Simulation summary

a parallel bilayer of MoSe2 in AbA BcB stacking, sites lettered from the bottom, anions in capitals, doped by two symmetric gates, carriers at 300 K, atoms held fixed, steps are vacuum above minus below, each extrapolated to the plane midway between the outermost atoms by rev-vdW-DF2 (remark: the same calculation in r2SCAN+rVV10 missed its lab check) -> electrostatic potential step Δφ at a 2D electron density of 3×10¹³ cm⁻² -26.6 mV
Rb$_4$Au$_7$Sn$_2$ (R$\bar{3}$m), r2SCAN structure by r2SCAN -> specific Sharvin conductance, (0001) plane 0.200 ×10¹⁵ S/m², specific Sharvin conductance, (10$\bar{1}$0) plane 0.147 ×10¹⁵ S/m², specific Sharvin conductance, (11$\bar{2}$0) plane 0.145 ×10¹⁵ S/m², specific Sharvin conductance, (10$\bar{1}$1) plane 0.149 ×10¹⁵ S/m²
β-silicon nitride, iridium interstitial, net spin 0 μB at charge -1 and 1 μB at charge -2 by HISS (remark: one charge is never the lowest (negative U); such values missed their lab check) -> vertical defect-to-conduction-band transition energy, initial charge -2 2.52 eV, vertical transition energy for radiative hole capture, initial charge state -2 4.10 eV
elementary step *CH$_2$N → *HCN + *H on the Ni/Si-terminated (010) facet of NiSi in the cell setting with b < a < c by harmonic transition-state theory on optB88-vdW//rev-vdW-DF2 (remark: the same calculation in rev-vdW-DF2 missed its lab check on barriers) -> log10(k$_f$/s⁻¹) at 200 °C 3.5, log10(k$_f$/s⁻¹) at 300 °C 5.3, log10(k$_f$/s⁻¹) at 400 °C 6.5, lg(k$_{rev}$/s⁻¹) at 300 °C, site-normalised, unit coverages 4.4
gas-phase reaction AlH2I → AlH + HI by rev-vdW-DF2//PBE0-D3(BJ) (remark: the same calculation in ωB97M-V missed its lab check) -> heat of reaction, ΔH, at 298 K 248.4 kJ mol⁻¹
InN (indium nitride) (P6$_3$mc), Se replacing N at the I$_1$ fault, (0001) plane,, charge +1 by r2SCAN (remark: not checked against measurements) -> dopant segregation energy at the site closest to the fault plane, taken from the side of the polar fault with the lower dopant energy, negative values meaning segregation is favored -0.003 eV, dopant segregation energy at the most favorable site near the fault, taken from the side of the polar fault with the lower dopant energy, negative values meaning segregation is favored -0.041 eV
the reaction SiHI* → SiI* + H* on Si-terminated Mo5Si3(110) by harmonic transition-state theory on RPBE//rev-vdW-DF2 -> log10(k$_f$/s⁻¹) at 200 °C 9.5, log10(k$_f$/s⁻¹) at 300 °C 10.1, log10(k$_f$/s⁻¹) at 400 °C 10.5, lg(k$_{rev}$/s⁻¹) at 300 °C, site-normalised, unit coverages 7.6
methyl-terminated amorphous SiO$_2$ with residual OH (2.8 Si-CH$_3$ and 1.4 OH per nm²), a model of SiOCH, reaction O-H* + RuCpEt(CO)2 → O-RuEt(CO)2* + CpH (RuCpEt(CO)2 = dicarbonyl(cyclopentadienyl)(ethyl)ruthenium) at a full inhibitor layer of (dimethylamino)trimethylsilane (bound by SiMe3(NMe2) + H* → SiC3H9* + C2H7N; 0.7 per nm²), 1.45 nm² cell by r²SCAN+rVV10 (remark: one patch of a glass that a learned potential made; the slab may have a lower form) -> d(H–C) of the reacting pair at the TS 1.32 angstrom, d(Ru–O) of the reacting pair at the TS 2.10 angstrom, d(O–H) of the reacting pair at the TS 1.31 angstrom, reacting Ru-C distance at the transition state, shortest of 5 2.43 angstrom, maximum reacting Ru-C separation at the transition state among 5 3.28 angstrom
gas-phase reaction Pb(OEt)2 → Pb(OH)(OEt) + C2H4 by ωB97M-V//PBE0-D3(BJ) (remark: not checked against measurements) -> ΔrH(298 K) 51.8 kJ mol⁻¹, Gibbs free energy of reaction at 298 K and 1 bar 5 kJ mol⁻¹, Gibbs free energy of reaction at 500 K and 1 bar -29 kJ mol⁻¹, Gibbs free energy of reaction at 700 K and 1 bar -64 kJ mol⁻¹
gas-phase reaction Pd(mmp)2 → Pd(mmp) + mmp, mmp: 1-methoxy-2-methyl-2-propoxo by PBE0-D3(BJ) (remark: not checked against measurements) -> ΔH$_{diss}$(298 K) of the bond 298.5 kJ mol⁻¹, entropy of reaction at 298 K and 1 bar 245 J/(mol K)
In-Ga-Zn oxide (amorphous, 1:1:4 metal atomic ratio), Zn atom (neighbours O at 1.91, 1.99, 2.19, 2.22 and 2.39 Å; H at 2.02 Å; nearest metal Ga at 2.83 Å; 2.02 Å from the defect) at interstitial H (charge 0; as H on metal; nearest metals Zn at 1.7 Å, Zn at 2.0 Å, Zn at 3.0 Å, Zn at 3.2 Å and In at 3.3 Å) by HSE06 on r²SCAN geometries (remark: a learned potential made the glass; the structure isn't a minimum in HSE06; the isotropic part lacks core polarization; this form is never the stable one in HSE06) -> isotropic part of the ⁶⁷Zn hyperfine interaction -33.2 MHz, ⁶⁷Zn hyperfine coupling A$_{xx}$ (smallest-magnitude principal value) -27.0 MHz, zinc-67 principal hyperfine parameter A of intermediate magnitude -32.8 MHz, largest-magnitude principal value of the ⁶⁷Zn hyperfine tensor -39.8 MHz
gaseous Rh(allyl)3, name: tris(allyl)rhodium by PBE0-D3(BJ)//ωB97X-D3(BJ) (remark: not checked against measurements) -> vertical ionization potential 7.56 eV, adiabatic ionization energy 6.92 eV, adiabatic electron affinity (rearranged anion) 0.11 eV, vertical photodetachment energy of the anion in its rearranged form 1.36 eV
pristine Cu(100), O atom (in ClMoO2; bonded to Mo, and to 2 Cu of the surface) of reacted MoO2Cl2 (split into ClMoO2 (on Cu) and Cl (on Cu)), coverage 0.99 per nm² by PBEsol ΔSCF on r²SCAN+rVV10 geometries (remark: its lab check passed, but had no case like this; other products may be lower) -> binding energy E$_b$ of the oxygen 1s level with respect to the Fermi energy after calibration to one experimental line 530.59 eV
bare TiN(100), reaction [C6H6N]* + WF6 → F* + [C6H6N]WF5 at a full inhibitor layer of aniline (bound by aniline → C6H6N* + ½ H2; 4.5 per nm²), 1.78 nm² cell by optB88-vdW//r²SCAN+rVV10 (remark: not checked against measurements; from a constrained structure, not a true saddle; other bonds change too; the top may be a constrained point on the way into the layer) -> transition-state energy relative to the separated reactants 1.11 eV
a-SiBCN (8 at.% H, Si$_{28}$B$_{24}$N$_{54}$C$_8$H$_{10}$ supercell), one CO2 molecule, at one cell's lowest site, centred 2.62 Å from the nearest atom of the undisturbed glass, closest contact O to H 2.07 Å, at rest by r²SCAN+rVV10 (remark: the glass is a bond-switching model; for the intact gas, which may also react with the glass) -> Bader charge q$_{mol}$ of the molecule -0.06 e, maximum intramolecular bond distance 1.169 angstrom, max. atomic displ. (host atoms) 0.12 angstrom, host strain energy 0.04 eV
gaseous SbI3⁺, doublet, rearranged, cation of: antimony triiodide by ωB97X-D3(BJ) -> harmonic frequency 1 of 6 (lowest to highest) 55 cm⁻¹, harmonic frequency 2 of 6 (lowest to highest) 67 cm⁻¹, harmonic frequency 3 of 6 (lowest to highest) 119 cm⁻¹, harmonic frequency 4 of 6 (lowest to highest) 171 cm⁻¹, harmonic frequency 5 of 6 (lowest to highest) 229 cm⁻¹, harmonic frequency 6 of 6 (lowest to highest) 244 cm⁻¹
WSSe on WSe$_2$ (bilayer, AbA CbC, Se-W-S bottom to top), sites lettered from the bottom, anions in capitals, strained to a common lattice by optB86b-vdW (remark: not checked against measurements; sensitive to the choice of valence shells) -> total energy minus that of the AbA BaB stacking sequence 27.36 meV per unit cell, vdW gap d$_{vdW}$ (atomic plane to atomic plane) 3.344 angstrom
hexagonal wurtzite Al$_{0.67}$Sc$_{0.33}$N having Mg on 6.25% of its cation sites and compensating vacancies on 2.08% of its N sites, stress-free, one quasi-random Al29Sc16Mg3N47 cell, uniform polarization reversal through the layered hexagonal structure by PBEsol -> spontaneous polarization P$_s$ (half the switched charge along c) 100.8 μC cm⁻²
dissociative electron attachment to gas-phase LiH yielding H⁻ and Li by r²SCAN-D4//ωB97X-D3(BJ) (remark: not checked against measurements) -> reaction threshold energy from thermochemistry at 0 K 1.60 eV
HfO2/SiO2 on Si(001) (model 2), Si atom (bonded to 4 O at 1.60 to 1.64 Å; 2.1 Å into the amorphous SiO2 from the SiO2/HfO2 interface nearest the channel's lower face) in a stack by r²SCAN ΔSCF on HSE06 geometries (remark: atoms' shifts narrowly missed their lab check; one small model of the interface; the frozen core made Si's shifts 12% too large in test molecules; includes this model's interface dipole) -> Si 2p chemical shift from the average binding energy in the bulk-like region of the elemental Si 3.26 eV
Ag(100) slab, initially bare, with Br surface coverage of 3.0 atoms per square nanometre, removal of one surface atom as Ag(g), 1.33 nm² cell by RPBE//r²SCAN+rVV10 (remark: not checked against measurements; an upper bound) -> ΔE$_{rem}$ (minimum over sites found, any ligands supplied by the surface) 2.14 eV
amorphous In-Ga-Zn oxide (In:Ga:Zn = 1:4:1), O atom (neighbours Ga at 1.92 Å (which has 4 O), In at 2.15 Å (5 O), Ga at 2.18 Å (5 O), In at 2.19 Å (5 O); 2.5 Å from the defect) at an O vacancy (charge +2; the missing O was bonded to 1 In and 2 Ga; nearest metals In at 2.2 Å, Ga at 2.7 Å, Ga at 2.8 Å, In at 3.3 Å and Ga at 3.5 Å) by HSE06 on r²SCAN geometries (remark: such values missed their lab check; a learned potential made the glass; the sign means little, as η is near 1) -> nuclear quadrupole coupling constant C_Q of ¹⁷O -3.69 MHz, quadrupole asymmetry parameter η 0.92
Cu at the Σ9 (221)[1$\bar{1}$0] symmetric tilt grain boundary in fcc Rh, 1.15 solute atoms per nm² by r2SCAN (remark: this method missed its lab check) -> impurity segregation energy at its preferred segregation site, relative to its preferred site in bulk rhodium (negative if bound) -0.13 eV
diamond cubic silicon, complex formed by the hydrogen interstitial and a substitutional selenium dopant, charge 0, C3v symmetry, atom: the defect's H, with 1 Si as neighbours by r2SCAN (remark: a nearby empty level may soften the modes too much) -> Einstein wavenumber ν̃_E in the stiffest direction with the remaining atoms held fixed 1918 cm⁻¹, second-highest vibrational wavenumber from the single-atom partial Hessian (all other atoms frozen) 796 cm⁻¹, Einstein wavenumber along the softest principal axis (all other atoms fixed) 796 cm⁻¹
W(CO)$_6$/H(1 ML, fcc)/Ru(0001), coverage 0.99 per nm², intact by vdW-DF2 (remark: not checked against measurements) -> adsorption energy E$_{ads}$ (negative = exothermic) -0.39 eV
atomic Si adlayer on Ir(211), 1.09 nm² cell by rev-vdW-DF2 -> work function Φ at 12.8 nm⁻² 4.77 eV, mean Bader charge per adsorbate at 12.8 per nm² 0.66 e
reduced-density amorphous InGaZnO$_4$ (ρ = 4.75 g cm⁻³), In atom (neighbours O at 2.06, 2.10 and 2.26 Å; nearest metal Zn at 2.76 Å; 2.35 Å from the defect) with the most spin in its sphere at an O vacancy holding one H (charge 0; as H on metal; the missing O was bonded to 2 In and 1 Zn; nearest metals Zn at 1.7 Å, In at 2.3 Å, In at 2.4 Å, Ga at 3.2 Å and Ga at 3.7 Å) by LAK on r²SCAN geometries (remark: not checked against measurements; a learned potential made the glass; the isotropic part lacks core polarization; this form is never the stable one in HSE06) -> isotropic hyperfine parameter a for In-115 4812 MHz, smallest-magnitude principal value of the ¹¹⁵In hyperfine tensor 4727 MHz, principal value of A(¹¹⁵In) with the second-largest magnitude 4733 MHz, largest-magnitude principal value of the ¹¹⁵In hyperfine tensor 4976 MHz
bare W(110) surface, reaction HfCp(NMe2)3 → C11H22HfN3* + H* (by C-H scission; HfCp(NMe2)3 = (cyclopentadienyl)tris(dimethylamido)hafnium) at a full inhibitor layer of 1,2,4-triazole (bound by triazole → C2H3N3*; 2.7 per nm²), 1.48 nm² cell, gas at 10 Pa by transition-state theory on r²SCAN+rVV10 (remark: not checked against measurements; with estimated vibrations) -> Arrhenius activation energy E$_a$ with the adsorbed state as initial state, T = 250 °C 0.62 eV, base-10 logarithm of the Arrhenius A factor for reaction from the adsorbed precursor state in s⁻¹ at 250 °C 8.2, common logarithm of the forward reaction rate coefficient (per second, from the adsorbed state) at 250 °C 2.2, log10 of the reaction probability at 250 °C -6.3
unsupported (010) nanosheet comprising 6 cationic layers of m-Hf$_{0.5}$Zr$_{0.5}$O$_2$ (P21/c), Hf and Zr in alternate planes, 1×2 cell, bare by HSE06 on r²SCAN+rVV10 geometries (remark: not checked against measurements; the k-mesh can miss a band edge) -> χ (bulk CBM, two-surface average) 3.56 eV
the aqueous cleavage of the Si-O bond of SiH2(OH)-OSiH3 (a cluster model of hydrogen silsesquioxane) by HF2⁻, 3 further explicit waters, etchant at 1 mol/L, associative path by ωB97M-V/SMD//B3LYP-D4 (remark: this method missed its lab check) -> gas-phase electronic contribution to the activation free energy at 25 °C -61.7 kJ mol⁻¹, continuum solvation component of the Gibbs free energy barrier at 25 °C 40.6 kJ mol⁻¹, ZPE contribution to ΔG‡ at 25 °C 10.5 kJ mol⁻¹, ΔH‡_thermal (25 °C, excl. ZPE) -0.5 kJ mol⁻¹, −TΔS‡ at 25 °C 52.4 kJ mol⁻¹
bare AlN(10-10), recoil ejection of N from the surface, kick along the outward normal to the N atom, which has 4 N-Al bonds to the surface and lies 0.84 Å below the highest atom, 0.93 nm² cell at 0 K by r2SCAN -> mean length of its N-Al bonds to the surface (before the kick) 1.88 Å, net atomic charge from Bader analysis of the N atom about to be kicked -2.40 e, mean Bader charge ⟨q_Al⟩ of its bonding partners before the recoil 2.36 e
gas-phase dissociative electron attachment e⁻ + InH2(NHMe) → InH(NHMe) + H⁻ by CCSD(T)//ωB97X-D3(BJ) (remark: not checked against measurements) -> reaction threshold energy from thermochemistry at 0 K 2.35 eV